Task: estimate the PBEsol ΔSCF on r2SCAN+rVV10 geometries result for a surface Ru atom (bonded to 6 Al and 4 Ru, and to C of the adsorbate; 0.1 Å above the adsorbate-free surface's top heavy atom; one of 2 alike) beside reacted tricarbonyl(2,3-dimethylbutadiene)ruthenium (split into C8H10O2Ru (on Al and Ru) and CO (on Ru)) on bare, unpassivated (110) RuAl (surface concentration Γ = 1.00 nm⁻²) (remark: its lab check passed, but had no case like this; other products may be lower).
Answer: Ru 3d5/2 chemical shift referenced to the substrate's own Ru 3d5/2 line 0.02 eV